DFT results

Formula, Symmetry, System, Method, Remark, Result
2H-WSe2, -, erbium-on-tungsten substitution (Er_W), G0W0 from r2SCAN + r2SCAN+rVV10 relaxation energies, a charge may not be stable; not converged with the cell's size; not checked against measurements; 4f levels left out, (2-/3-) thermodynamic transition level above the valence band edge 1.45 eV
intermetallic IrAl, No. 221, -, RPBE on rescaled r2SCAN geometries, not checked against measurements, bulk Sharvin conductance per unit area in the [10-1] direction at room temperature 0.321 ×10¹⁵ S/m²
the gas-phase reaction GeF4(py) → GeF4 + pyridine, -, py: pyridine, ωB97M-V//PBE0-D3(BJ), not checked against measurements, ΔH_diss(298 K) of the bond 77.1 kJ mol⁻¹; reaction Gibbs free energy at 298 K and 1 bar 34 kJ mol⁻¹; reaction Gibbs free energy at 500 K and 1 bar 3 kJ mol⁻¹; reaction Gibbs free energy at 700 K and 1 bar -28 kJ mol⁻¹
"Bi-substituted 4H-SiC (P63mc, 6.25% of C atoms replaced, dopant density 3.0×10²¹ cm⁻³)", -, "periodic array of neutral dopants, site beside 4 Si (hexagonal), at the undoped r2SCAN lattice, site symmetry 3m, no spin-orbit coupling", HSE06 on r2SCAN geometries, not checked against measurements, computed band gap of the pristine host 3.137 eV
first saddle point on the reaction path for Ge–O bond rupture by HF in water-solvated GeH2(SiH3)-OH (cluster model for SiGe), -, "3 further explicit waters, etchant at 1 mol/L, associative path; at this point: Ge-F forms and 4 H transfers", ωB97M-V/SMD//B3LYP-D4, -, Wiberg bond order between the central Ge and the leaving O 0.52; intrinsic atomic orbital partial charge on the central germanium atom 0.66 e; IAO charge on the leaving O -0.88 e; Wiberg bond index (WBI) for the incipient Ge–F bond 0.25
rhombohedral YOF, No. 166, molybdenum-on-yttrium substitution (Mo_Y), HSE06, less sure for a partly filled d or f shell; the host's gap may be too narrow, (3+/2+) thermodynamic transition level above the valence band edge 1.97 eV; (3+/2+) thermodynamic transition level below the conduction band edge 4.66 eV; (2+/+) thermodynamic transition level above the valence band edge 2.66 eV; (2+/+) thermodynamic transition level below the conduction band edge 3.97 eV; (+/0) thermodynamic transition level above the valence band edge 4.41 eV; (+/0) thermodynamic transition level below the conduction band edge 2.22 eV
gas-phase reaction B(OEt)3 → B(OH)(OEt)2 + C2H4, -, -, ωB97M-V//PBE0-D3(BJ), not checked against measurements, one-step enthalpy of the transition state relative to the reactants at 298 K 272.5 kJ mol⁻¹; one-step Gibbs energy of the transition state relative to the reactants at 298 K and 1 bar 268 kJ mol⁻¹; one-step Gibbs energy of the transition state relative to the reactants at 500 K and 1 bar 266 kJ mol⁻¹; one-step Gibbs energy of the transition state relative to the reactants at 700 K and 1 bar 263 kJ mol⁻¹
H2* → 2 H* on H-precovered Mo(110) (8.0 H/nm²), -, 1.12 nm² cell, harmonic transition-state theory on optB88-vdW//rev-vdW-DF2, the same calculation in rev-vdW-DF2 missed its lab check on clean surfaces' barriers; it may split as it lands, log10 of the forward rate coefficient in s⁻¹ at 200 °C 12.9; log10 of the forward rate coefficient in s⁻¹ at 300 °C 12.9; log10 of the forward rate coefficient in s⁻¹ at 400 °C 13.0
(-111)-oriented monoclinic ZrO2 after surface hydroxylation (4.5 × 10¹⁴ OH/cm² in bridging sites), -, "surface Zr atom (bonded to 6 O, and to O of the adsorbate; 1.8 Å below the adsorbate-free surface's top heavy atom) beside reacted H2O2 (split into HO2 (on Zr) and H (on O)), coverage 0.75 per nm²", r2SCAN ΔSCF on r2SCAN+rVV10 geometries, "its lab check passed, but had no case like this; other products may be lower; less sure for a transition metal in a compound", "XPS chemical shift of Zr 3d5/2 from the substrate component -0.01 eV; Zr 3d5/2 XPS shift due to initial-state effects, measured from the substrate's own peak -0.08 eV; Zr 3d5/2 XPS shift due to final-state effects, measured from the substrate's own peak 0.07 eV"
Cu(111) (clean surface), -, "inhibitor layer of butanoic acid (bound by nPrCOOH → C4H7O2* + ½ H2), 1.48 nm² cell, 0.7 molecules per nm²", r2SCAN+rVV10, -, average O-Cu distance in the surface bonds 1.96 Å; mean Bader (QTAIM) charge of a molecule's largest adsorbed fragment -0.66 e; Δμ per cell vs. the uninhibited surface (positive for positive end outward) 0.33 e Å
(0001) surface of β-Si3N4 with NH2 and NH coverages of 6.0 and 6.0 nm⁻², -, "surface N atom (bonded to 2 H and Si, and to Hf of the adsorbate; 0.1 Å above the adsorbate-free surface's top heavy atom) beside the adsorbed product of the step Hf-N-H* + AlMe3 → Hf-N-AlMe2* + CH4 (earlier: HfCl4 binds at N-H and loses Cl as HCl, then NH3 replaces the grafted group's Cl with NH2, releasing HCl (three times)), coverage 0.67 per nm²", r2SCAN ΔSCF on r2SCAN+rVV10 geometries, "its lab check passed, but had no case like this; the product may have lower forms", "binding energy Eb of the nitrogen 1s level with respect to the vacuum level of the surface without adsorbates (calibrated to one measured line) 402.52 eV; XPS chemical shift of N 1s from the substrate component 2.10 eV; N 1s XPS shift due to initial-state effects, measured from the substrate's own peak 1.39 eV; N 1s XPS shift due to final-state effects, measured from the substrate's own peak 0.71 eV"
"c-CeO2(110) (fluorite, Fm-3m, free-standing slab, 9 cation layers)", -, bare, r2SCAN+rVV10, not checked against measurements; the k-mesh can miss a band edge, ionisation energy I (mean of top and bottom faces) 5.09 eV; mean electron affinity of the two faces 3.32 eV; computed electronic band gap (counting any surface states) 1.77 eV
rutile SnO2, No. 136, "magnesium-on-tin substitution (Mg_Sn), charge -1, spin 1/2, about Cs symmetry, nucleus: Sn with 6 O at 2.01 to 2.14 Å, 2.14 Å from the atom with the most spin", HSE06, -, Voronoi spin population of the atom -0.006 electrons; integrated s spin density inside the atomic PAW sphere -0.003 electrons; net p-electron spin within the atom's projector augmented-wave sphere -0.007 electrons; d contribution to the site's PAW-sphere spin magnetisation -0.002 electrons; f-projected spin magnetization within the atom's PAW sphere 0.001 electrons
gaseous SbMe2(NiPr2), -, -, PBE0-D3(BJ), -, Sb-C internuclear separation (center-ligand) 2.159 Å; Sb-N internuclear separation (center-ligand) 2.028 Å; q_IAO of the central Sb 0.86 e; Bader charge of the central Sb atom 1.28 e
bare Rh(111), -, "surface Rh atom (bonded to 9 Rh, and to C and Al of the adsorbate; 0.2 Å above the adsorbate-free surface's top heavy atom) beside intact adsorbed AlMe2Cl, coverage 1.01 per nm²", r2SCAN ΔSCF on r2SCAN+rVV10 geometries, "its lab check passed, but had no case like this; partly dissociated, with a bond stretched by over 18%; at best metastable, as a reacted form is lower", "Rh 3d5/2 core-electron binding energy (CEBE) from EF on a scale anchored to one measured line 307.21 eV; XPS chemical shift of Rh 3d5/2 from the substrate component -0.01 eV; Rh 3d5/2 XPS shift due to initial-state effects, measured from the substrate's own peak -0.31 eV; Rh 3d5/2 XPS shift due to final-state effects, measured from the substrate's own peak 0.30 eV"
CH3C(CH2)CH2 adsorbed on Si-terminated tetragonal WSi2(112), -, -, rev-vdW-DF2, this method missed its lab check, E_form using CH4 gas and H2 gas as references 2.25 eV
underdense amorphous InGaZnO4 of density 5.53 g/cm³, -, "Ga atom (bonded to 4 O at 1.81 to 1.89 Å), defect-free, quenched sample 8", r²SCAN, such values missed their lab check; a learned potential made the glass, ⁷¹Ga QCC (C_Q) -16.5 MHz; EFG asymmetry parameter η 0.57
a-SiO2 slab with 4.1 surface OH per nm², -, "reaction O-H* + HfCp2Me2 → O-Hf(C5H5)2Me* + CH4 (HfCp2Me2 = bis(cyclopentadienyl)dimethylhafnium) at a full inhibitor layer of butylphosphonic acid (bound by BuPO3H2 + OH* → PC4H10O3* + H2O; 3.4 per nm²), less one molecule per cell,, 1.45 nm² cell", ωB97M-V//r2SCAN+rVV10, not checked against measurements; a higher saddle may lie on the way; one patch of a glass that a learned potential made; the slab has a lower form, "apparent activation energy relative to the separated reactants 0.00 eV; Ea from the adsorbed state 0.92 eV; TS energy on the inhibited surface relative to that on the uninhibited surface, each at its best site 0.65 eV"
the gas-phase dissociative electron attachment e⁻ + VOCl → VO⁻ + Cl, -, -, PBE0-D3(BJ)//ωB97X-D3(BJ), not checked against measurements, thermodynamic threshold energy at 0 K 3.37 eV
rutile GeO2, P42/mnm, "N on O's site next to a vacancy of O, charge -1", r²SCAN, -, Bader charge of one O atom 3.4 Å from the defect center -1.28 e; Bader charge of one O atom 3.6 Å from the defect center -1.28 e; Bader charge of one O atom 3.9 Å from the defect center -1.29 e
Si(100)-(2×1) surface made up of H–Si–Si–NH2 dimers with all NH2 groups on one side of the row, -, "band of the rock of NH2 bonded to Si (4 modes per cell) at the reacting site before the step N-H* + MoO2Cl2 → N-MoO2Cl* + HCl, 1.2 nm² cell", PBEsol, not checked against measurements, IIR per cell (E ⊥ surface) 0.4 km/mol
"Ge(GeH3)2(SiH3)-H + H2O (aqueous Ge-H cleavage, SiGe cluster model)", -, "3 further explicit waters, in pure water, direct path with no adduct", PBE0-D3(BJ)/SMD//B3LYP-D4, this method missed its lab check; the change with temperature is unreliable; ωB97M-V's barriers for Ge and SiGe are far above those from measured etch rates, log10(k_Eyring/s⁻¹) per bond at 80 °C in pure water -16.2; log10(k_Eyring/s⁻¹) per bond at 160 °C in pure water -12.5
vacuum-separated Hf0.5Zr0.5O2 (-111) slab containing 6 cation layers and constructed from the monoclinic structure (space group P21/c), -, "Hf and Zr in alternate planes, bare, doped with 2 N for O and 1 O vacancy per 44 Å² cell, dopants in the outermost cation layer", one-shot HSE06 on r2SCAN+rVV10 orbitals and geometries, the same calculation in r2SCAN+rVV10 missed its lab check, segregation energy relative to dopants at the film center (negative when segregation is favored) -0.465 eV per N
rutile MgF2, P42/mnm, interstitial Zn, DD-RSH-CAM, -, dNN(Zn–F) at q = +1 1.94 Å; dNN(Zn–F) at q = 0 2.26 Å
bare (100) face of TiN vs. amorphous SiO2 with 4.1 OH per nm², -, "initial uptake of bis(cyclopentadienyl)ruthenium after the inhibitor bis(dimethylamino)dimethylsilane (100 Pa; a layer with a one-molecule gap in each cell wherever it stays), precursor at 10 Pa", transition-state theory on r2SCAN+rVV10 (no better than guessing on published processes), "this method missed its lab check on sticking probabilities; first steps on ideal surfaces, not a film's selectivity; one patch of a glass that a learned potential made; the limits are for a further step that takes 1 s or no time; the slab has a lower form; this approach missed its lab check on selectivity; uptake on SiO2 may be too high; uptake on TiN(100) is rough", lower limit of log10 of the uptake rate on TiN(100) over that on SiO2 at 350 °C 9.3; upper limit of the common logarithm of the ratio of the uptake rate on the (100) surface of TiN to that on SiO2 at 350 °C 13.4
neutral Al atom interacting with a neutral Cs atom in vacuum, -, "lowest electronic state found, relative to the separate atoms", scalar-relativistic LDA, not checked against measurements, potential energy of interaction with the atoms 0.25 Å apart 7548.6 eV; potential energy of interaction with the atoms 0.3 Å apart 5029.0 eV; potential energy of interaction with the atoms 0.35 Å apart 3463.9 eV; potential energy of interaction with the atoms 0.4 Å apart 2436.5 eV; potential energy of interaction with the atoms 0.45 Å apart 1765.3 eV; potential energy of interaction with the atoms 0.5 Å apart 1316.3 eV
reaction [VO2(OH)2]⁻ + C2H2O4 ⇌ [VO2(C2O4)(H2O)]⁻ + H2O in aqueous solution, -, "ligand, in any protonation state: oxalate", PBE0-D3(BJ)/SMD//B3LYP-D4 with 12 explicit outer waters, "not checked against measurements, and ωB97M-V/SMD's mean absolute error on binding constants is 1.8 log units", log10 equilibrium constant (25 °C) 6.7
monoclinic Ga2O3, -, "iron-on-gallium substitution (Fe_Ga), in its lowest form at each charge", r²SCAN, the spin is unsure; the supercell may bias an open shell's anisotropy; not checked against measurements, "slope of defect formation energy vs. (001) biaxial tensile strain, charge state +1, Fermi level at VBM 28 meV/%; dE_f/dε (uniaxial stress ∥ [100], tensile ε > 0, q = +1, EF = E_VBM) 31 meV/%"
intermetallic NaAg2, No. 227, r2SCAN structure, LAK + Boltzmann transport with a constant relaxation time, the same calculation in r2SCAN missed its lab check on Hall coefficients for a constant mean free path, ordinary low-field Hall coefficient RH at 295 K (negative for electrons) -1.05 ×10⁻¹⁰ m³/C
[ZrF4(H2O)4](aq) + F⁻(aq) ⇌ [ZrF5(H2O)]⁻(aq) + 3 H2O, -, -, ωB97M-V/C-PCM//B3LYP-D4 with no outer waters, the same calculation in ωB97M-V/SMD missed its lab check, log₁₀ K_bind (25 °C) 22.4
intermetallic CaZn2Al2, No. 139, "(110) top surface, current in that plane and perpendicular to [1-10], single crystal with fully diffuse surfaces", r2SCAN + a Boltzmann size-effect model, not checked against measurements; its bulk resistivity comes from a calculation that missed its lab check, resistivity at 295 K for a film thickness of 5 nm 19.4 μΩ cm; resistivity at 295 K for a film thickness of 10 nm 15.3 μΩ cm; resistivity at 295 K for a film thickness of 20 nm 12.9 μΩ cm
amorphous AlF3, -, "reaction Al* + 3 F* + SiBr4(g) → Al vacancy + AlF2Br(g) + SiFBr3(g) at a top Al atom (originally bonded to 5 F), 1.39 nm² cell", ωB97M-V//r2SCAN+rVV10, r2SCAN+rVV10 missed its lab check on which materials etch; one site of one small amorphous model, ΔE_overall per atom removed 3.88 eV